{"compound": "a-InGaZnO4", "system": "In atom (with a share of the trapped electrons; neighbours O at 2.07, 2.20, 2.24 and 2.31 Å; H at 2.30 Å; nearest metal In at 2.80 Å; 1.95 Å from the defect) at an O vacancy with one H 2.3 Å away (charge -1; as H on metal; the missing O was bonded to 3 In and 1 Ga; the metals nearest to the vacant site are In at 1.9 Å, In at 1.9 Å, Ga at 2.1 Å, In at 2.6 Å and Ga at 3.6 Å)", "method": "HSE06 ΔSCF on r²SCAN geometries", "remark": "not checked against measurements; a learned potential made the glass; it may ionize in a larger cell; metals trap two of the electrons, and in HSE06 such forms are almost never as stable as charge +1; without the cell's charged background, about 0.2 eV higher per unit of positive charge", "core-electron binding energy shift ΔCEBE of In 3d from the In mean in the defect-free film [eV]": -0.22}
{"compound": "amorphous In-Zn oxide (In:Zn = 2:1)", "system": "In atom (neighbours O at 2.06, 2.09, 2.09, 2.09 and 2.28 Å; nearest metal In at 3.25 Å; 2.26 Å from the defect) at an O vacancy (charge +2; the missing O was bonded to 3 In and 1 Zn; nearest metals In at 2.3 Å, In at 2.3 Å, In at 2.6 Å, Zn at 2.7 Å and In at 3.3 Å)", "method": "LAK ΔSCF on r²SCAN geometries", "remark": "not checked against measurements; a learned potential made the glass; includes a lasting rearrangement of the glass; without the cell's charged background, about 0.2 eV higher per unit of positive charge", "core-electron binding energy shift ΔCEBE of In 3d from the In mean in the defect-free film [eV]": 0.05}
{"compound": "zinc blende indium phosphide", "system": "C_{P}-Se_{P} complex, charge 0, atom: In with 1 C at 2.20 Å, 2 P at 2.58 Å and 1 Se at 2.80 Å, 2.2 Å from the defect", "method": "r²SCAN ΔSCF", "remark": "such values missed their lab check, which had only other elements; one k-point can split like atoms by about 0.3 eV", "In 3d binding energy shift with respect to the pristine bulk [eV]": 0.04, "In 3d initial-state CLS vs. defect-free bulk [eV]": -0.02, "core-hole screening component of the indium 3d XPS chemical shift vs. the defect-free crystal [eV]": 0.06}
{"compound": "amorphous In-Ga-Zn oxide (In:Ga:Zn = 4:1:1)", "system": "In atom (with a share of the trapped electrons; neighbours O at 2.10, 2.12, 2.17 and 2.63 Å; nearest metal In at 2.95 Å; 3.96 Å from the defect) at interstitial H (charge -1; as a hydroxyl; nearest metals In at 2.5 Å, In at 2.7 Å, In at 2.8 Å, In at 3.2 Å and In at 3.3 Å)", "method": "HSE06 ΔSCF on r²SCAN geometries", "remark": "not checked against measurements; a learned potential made the glass; metals trap two of the electrons, and in HSE06 such forms are almost never as stable as charge +1; includes a lasting rearrangement of the glass; without the cell's charged background, about 0.2 eV higher per unit of positive charge", "core-electron binding energy shift ΔCEBE of In 3d from the In mean in the defect-free film [eV]": -0.38}
{"compound": "amorphous InGaO_x (In/Ga = 3/1)", "system": "In atom (neighbours O at 2.11, 2.12, 2.14, 2.17, 2.21 and 2.57 Å; nearest metal In at 3.22 Å; 2.6 Å from the defect) at interstitial H (charge +1; as a hydroxyl; nearest metals Ga at 2.4 Å, In at 2.6 Å, In at 2.7 Å, In at 2.8 Å and In at 3.1 Å)", "method": "r²SCAN ΔSCF", "remark": "not checked against measurements; a learned potential made the glass; without the cell's charged background, about 0.2 eV higher per unit of positive charge", "core-electron binding energy shift ΔCEBE of In 3d from the In mean in the defect-free film [eV]": 0.23}
{"compound": "amorphous HfO2 on amorphous In2O3", "system": "In atom (bonded to 5 O at 2.07 to 2.43 Å; 2.5 Å from the defect's centre; 3.1 Å into the amorphous In2O3 from the interface) at an O vacancy (charge +2; 1.3 Å into the amorphous In2O3 from the interface) in a stack", "method": "PBEsol ΔSCF on HSE06 geometries", "remark": "atoms' shifts narrowly missed their lab check; one small model of the interface; includes a wider rearrangement of the stack", "In 3d chemical shift relative to the same atom in the absence of the defect [eV]": 0.63, "initial-state In 3d binding energy shift relative to the same atom in the defect-free structure [eV]": 0.65, "final-state (screening) contribution to the In 3d binding energy shift relative to the same atom in the defect-free structure [eV]": -0.02}
{"compound": "bilayer model 2 of a-SiO2 on top of a-InGaZnO4", "system": "In atom (bonded to 6 O at 2.07 to 2.38 Å; 3.4 Å from the defect's centre; 0.1 Å into the amorphous InGaZnO4 from the interface) at an O vacancy with added H and F (charge +2; 0.9 Å into the amorphous InGaZnO4 from the interface) in a stack", "method": "r²SCAN ΔSCF on HSE06 geometries", "remark": "atoms' shifts narrowly missed their lab check; one small model of the interface", "In 3d chemical shift relative to the same atom in the absence of the defect [eV]": 0.59}
{"compound": "amorphous phase of In-Ga-Zn-O with 1:1:4 cation stoichiometry", "system": "In atom (neighbours O at 2.06, 2.15, 2.23, 2.23 and 2.39 Å; H at 1.83 Å; nearest metal Zn at 3.03 Å; 1.83 Å from the defect) at interstitial H (charge -1; as H on metal; nearest metals In at 1.8 Å, In at 2.1 Å, Zn at 2.2 Å, Zn at 2.4 Å and Zn at 3.2 Å)", "method": "LAK ΔSCF on r²SCAN geometries", "remark": "not checked against measurements; a learned potential made the glass; usually not the lowest form at this charge; without the cell's charged background, about 0.2 eV higher per unit of positive charge", "core-electron binding energy shift ΔCEBE of In 3d from the In mean in the defect-free film [eV]": -0.28}
{"compound": "hexagonal gallium nitride", "system": "In_{Ga}-Sc_{Ga} complex, charge 0, atom: In with 4 N at 2.10 to 2.11 Å, part of the defect", "method": "r²SCAN ΔSCF", "remark": "such values missed their lab check, which had only other elements", "In 3d core-level shift with respect to In_Ga in the 0 charge state [eV]": 0.01, "initial-state component of the In 3d XPS chemical shift, referenced to indium substituting for gallium in the 0 charge state [eV]": 0.02, "final-state contribution to the In 3d core-level shift relative to In on the Ga site in charge state 0 [eV]": -0.01}
{"compound": "amorphous Al2O3 on amorphous In3GaZn2O8", "system": "In atom (bonded to 5 O at 2.04 to 2.48 Å; 4.1 Å from the defect's centre; 1.1 Å into the amorphous In3GaZn2O8 from the interface) at an O vacancy with added H (charge +3; 1.2 Å into the amorphous In3GaZn2O8 from the interface) in a stack", "method": "r²SCAN ΔSCF on HSE06 geometries", "remark": "atoms' shifts narrowly missed their lab check; one small model of the interface; includes a wider rearrangement of the stack; atoms move off their sites; the passivant doesn't stay bonded at the defect; a final state kept from drawing electrons into an empty level", "In 3d chemical shift relative to the same atom in the absence of the defect [eV]": 0.93}
{"compound": "amorphous In-Ga-Zn oxide (In:Ga:Zn = 2:1:2)", "system": "random atom, defect-free", "method": "HSE06 ΔSCF on r²SCAN geometries", "remark": "not checked against measurements; a learned potential made the glass", "In 3d XPS binding-energy shift from the element's mean in the defect-free film (14-site average) [eV]": 0.06, "In 3d core-level binding energy shift relative to the In average in the defect-free film (minimum over 14 sites) [eV]": -0.40, "XPS binding-energy shift of In 3d from the indium average in the defect-free film (highest value among 14 sites) [eV]": 0.51, "dispersion (1 s.d.) of indium 3d core-level shifts among 14 sites [eV]": 0.25, "In 3d ⟨ΔEb⟩ over the 8 sites with bonds to 5 O (zero at the mean In binding energy of the film without defects) [eV]": -0.03, "In 3d ⟨ΔEb⟩ over the 4 sites with bonds to 6 O (zero at the mean In binding energy of the film without defects) [eV]": 0.08}
{"compound": "amorphous phase of In-Ga-Zn-O with 3:2:1 cation stoichiometry", "system": "In atom (neighbours O at 2.09, 2.12, 2.21, 2.33 and 2.45 Å; H at 1.85 Å; nearest metal Zn at 3.10 Å; 1.85 Å from the defect) at interstitial H (charge -1; as H on metal; nearest metals In at 1.9 Å, In at 1.9 Å, Zn at 2.3 Å, In at 2.7 Å and Ga at 3.3 Å)", "method": "r²SCAN ΔSCF", "remark": "not checked against measurements; a learned potential made the glass; usually not the lowest form at this charge; without the cell's charged background, about 0.2 eV higher per unit of positive charge", "core-electron binding energy shift ΔCEBE of In 3d from the In mean in the defect-free film [eV]": 0.33}
{"compound": "amorphous InGaO_x (In/Ga = 1/1)", "system": "In atom (with a share of the trapped electrons; neighbours O at 2.10, 2.11 and 2.13 Å; nearest metal In at 2.76 Å; 1.49 Å from the defect) at an O vacancy with one H 3.4 Å away (charge -1; as H on metal; the missing O was bonded to 3 In and 1 Ga; the metals nearest to the vacant site are In at 1.5 Å, In at 2.0 Å, Ga at 2.2 Å, In at 3.3 Å and Ga at 3.6 Å)", "method": "HSE06 ΔSCF on r²SCAN geometries", "remark": "not checked against measurements; a learned potential made the glass; metals trap two of the electrons, and in HSE06 such forms are almost never as stable as charge +1; without the cell's charged background, about 0.2 eV higher per unit of positive charge", "core-electron binding energy shift ΔCEBE of In 3d from the In mean in the defect-free film [eV]": -0.26}
{"compound": "amorphous In2O3", "system": "In atom (with a share of the trapped electrons; neighbours O at 2.16, 2.17, 2.18 and 2.26 Å; nearest metal In at 2.92 Å; 2.58 Å from the defect) at interstitial H (charge -1; as a hydroxyl; nearest metals In at 2.6 Å, In at 2.7 Å, In at 2.7 Å, In at 2.7 Å and In at 2.9 Å)", "method": "LAK ΔSCF on r²SCAN geometries", "remark": "not checked against measurements; a learned potential made the glass; it may ionize in a larger cell; metals trap two of the electrons, and in HSE06 such forms are almost never as stable as charge +1; without the cell's charged background, about 0.2 eV higher per unit of positive charge", "core-electron binding energy shift ΔCEBE of In 3d from the In mean in the defect-free film [eV]": -0.39}
{"compound": "amorphous phase of In-Ga-Zn-O with 5:1:3 cation stoichiometry", "system": "nearest metal to an H on metal at an O vacancy holding one H (charge -1; with two electrons trapped on metals)", "method": "r²SCAN ΔSCF", "remark": "not checked against measurements; a learned potential made the glass; without the cell's charged background, about 0.2 eV higher per unit of positive charge; most sites may ionize in a larger cell; most sites are probably less stable than at charge +1", "avg. ΔBE(In 3d) (5 In sites, vs. mean In BE of the defect-free film) [eV]": -0.16, "lowest In 3d binding energy shift among 5 In sites with respect to the In average in the defect-free film [eV]": -0.44, "highest In 3d core-level shift among 5 In sites, relative to the mean In 3d binding energy of the defect-free film [eV]": 0.06, "avg. ΔBE(Zn 2p) (10 Zn sites, vs. mean Zn BE of the defect-free film) [eV]": -0.12, "lowest Zn 2p binding energy shift among 10 Zn sites with respect to the Zn average in the defect-free film [eV]": -0.58, "highest Zn 2p core-level shift among 10 Zn sites, relative to the mean Zn 2p binding energy of the defect-free film [eV]": 0.69}
{"compound": "amorphous phase of In-Ga-Zn-O with 2:3:1 cation stoichiometry", "system": "In atom (neighbours O at 2.07, 2.11, 2.27 and 2.38 Å; H at 1.78 Å; nearest metal Ga at 3.28 Å; 1.65 Å from the defect) at an O vacancy holding one H (charge -1; as H on metal; the missing O was bonded to 2 In and 1 Ga; nearest metals In at 1.6 Å, Ga at 2.4 Å, In at 2.4 Å, Ga at 2.8 Å and Zn at 3.1 Å)", "method": "r²SCAN ΔSCF", "remark": "not checked against measurements; a learned potential made the glass; metals trap two of the electrons, and in HSE06 such forms are almost never as stable as charge +1; without the cell's charged background, about 0.2 eV higher per unit of positive charge", "core-electron binding energy shift ΔCEBE of In 3d from the In mean in the defect-free film [eV]": -0.22}
{"compound": "amorphous In-Ga-Zn oxide (In:Ga:Zn = 10:1:1)", "system": "In atom (with a share of the trapped electrons; neighbours O at 2.11, 2.15, 2.17 and 2.23 Å; nearest metal In at 2.93 Å; 2.76 Å from the defect) at interstitial H (charge -1; as a hydroxyl; nearest metals In at 2.5 Å, In at 2.7 Å, In at 2.8 Å, Ga at 2.8 Å and Ga at 2.9 Å)", "method": "HSE06 ΔSCF on r²SCAN geometries", "remark": "not checked against measurements; a learned potential made the glass; it may ionize in a larger cell; metals trap two of the electrons, and in HSE06 such forms are almost never as stable as charge +1; without the cell's charged background, about 0.2 eV higher per unit of positive charge", "core-electron binding energy shift ΔCEBE of In 3d from the In mean in the defect-free film [eV]": -0.38}
{"compound": "amorphous In-Ga-Zn oxide (In:Ga:Zn = 2:1:3)", "system": "In atom (with a share of the trapped electrons; neighbours O at 2.07, 2.24, 2.24 and 2.61 Å; nearest metal Zn at 2.80 Å; 2.66 Å from the defect) at interstitial H (charge -1; as a hydroxyl; nearest metals Zn at 2.5 Å, In at 2.7 Å, Zn at 2.7 Å, Zn at 2.8 Å and In at 3.1 Å)", "method": "HSE06 ΔSCF on r²SCAN geometries", "remark": "not checked against measurements; a learned potential made the glass; metals trap two of the electrons, and in HSE06 such forms are almost never as stable as charge +1; includes a lasting rearrangement of the glass; without the cell's charged background, about 0.2 eV higher per unit of positive charge", "core-electron binding energy shift ΔCEBE of In 3d from the In mean in the defect-free film [eV]": -0.06}
{"compound": "amorphous InGaO_x (In/Ga = 2/1)", "system": "nearest metal to an H on metal at an O vacancy holding two H (charge 0)", "method": "r²SCAN ΔSCF", "remark": "not checked against measurements; a learned potential made the glass; some sites aren't minima in HSE06; some sites include a lasting rearrangement of the glass", "avg. ΔBE(In 3d) (7 In sites, vs. mean In BE of the defect-free film) [eV]": 0.04, "lowest In 3d binding energy shift among 7 In sites with respect to the In average in the defect-free film [eV]": -0.20, "highest In 3d core-level shift among 7 In sites, relative to the mean In 3d binding energy of the defect-free film [eV]": 0.40, "1σ spread of the In 3d core-level binding-energy shift over 7 sites where that atom is In [eV]": 0.23, "average In 3d BE shift for the 3 sites with 4 O and 1 H nearest neighbors (vs. the In mean in the defect-free film) [eV]": -0.11, "average In 3d BE shift for the 4 sites with 5 O and 1 H nearest neighbors (vs. the In mean in the defect-free film) [eV]": 0.15}
{"compound": "amorphous phase of In-Ga-Zn-O with 1:3:2 cation stoichiometry", "system": "In atom (with a share of the trapped electrons; neighbours O at 2.07, 2.13 and 2.18 Å; nearest metal Zn at 2.80 Å; 1.58 Å from the defect) at an O vacancy (charge 0; the missing O was bonded to 1 In, 2 Ga and 1 Zn; nearest metals In at 1.6 Å, Ga at 2.0 Å, Zn at 2.1 Å, Ga at 2.2 Å and Zn at 3.6 Å)", "method": "HSE06 ΔSCF on r²SCAN geometries", "remark": "not checked against measurements; a learned potential made the glass", "core-electron binding energy shift ΔCEBE of In 3d from the In mean in the defect-free film [eV]": -0.64}
{"compound": "amorphous InZnO_x (In/Zn = 1/1)", "system": "In atom (neighbours O at 2.06, 2.09, 2.16, 2.17 and 2.31 Å; nearest metal Zn at 3.04 Å), no defects, quench #5", "method": "LAK ΔSCF on r²SCAN geometries", "remark": "not checked against measurements; a learned potential made the glass", "core-electron binding energy shift ΔCEBE of In 3d from the In mean in the defect-free film [eV]": -0.13}
{"compound": "amorphous InGaO_x (In/Ga = 1/5)", "system": "In atom (with a share of the trapped electrons; neighbours O at 2.11, 2.12 and 2.13 Å; nearest metal Ga at 2.62 Å; 5.15 Å from the defect) at an O vacancy holding one H (charge -1; as H on metal; the missing O was bonded to 3 Ga; nearest metals Ga at 1.8 Å, Ga at 1.8 Å, Ga at 2.6 Å, Ga at 3.4 Å and Ga at 3.5 Å)", "method": "r²SCAN ΔSCF", "remark": "not checked against measurements; a learned potential made the glass; metals trap two of the electrons, and in HSE06 such forms are almost never as stable as charge +1; includes a lasting rearrangement of the glass; without the cell's charged background, about 0.2 eV higher per unit of positive charge", "core-electron binding energy shift ΔCEBE of In 3d from the In mean in the defect-free film [eV]": -0.11}
{"compound": "amorphous HfO2 on amorphous In3GaZn2O8", "system": "In atom (bonded to 5 O at 2.04 to 2.34 Å; 2.2 Å from the defect's centre; 3.1 Å into the amorphous In3GaZn2O8 from the interface) at an O vacancy (charge +2; 4.0 Å into the amorphous In3GaZn2O8 from the interface) in a stack", "method": "PBEsol ΔSCF on HSE06 geometries", "remark": "atoms' shifts narrowly missed their lab check; one small model of the interface; atoms move off their sites; the defect has rebonded away from its first site", "In 3d chemical shift relative to the same atom in the absence of the defect [eV]": 0.43, "initial-state In 3d binding energy shift relative to the same atom in the defect-free structure [eV]": 0.43, "final-state (screening) contribution to the In 3d binding energy shift relative to the same atom in the defect-free structure [eV]": 0.00}
{"compound": "amorphous phase of In-Ga-Zn-O with 1:4:1 cation stoichiometry", "system": "metal atom (of those within 4 Å) whose 1s level changes most at an O vacancy (charge +2)", "method": "HSE06 ΔSCF on r²SCAN geometries", "remark": "not checked against measurements; a learned potential made the glass; without the cell's charged background, about 0.2 eV higher per unit of positive charge; some sites include a lasting rearrangement of the glass", "avg. ΔBE(In 3d) (5 In sites, vs. mean In BE of the defect-free film) [eV]": 0.34, "lowest In 3d binding energy shift among 5 In sites with respect to the In average in the defect-free film [eV]": -0.08, "highest In 3d core-level shift among 5 In sites, relative to the mean In 3d binding energy of the defect-free film [eV]": 0.78}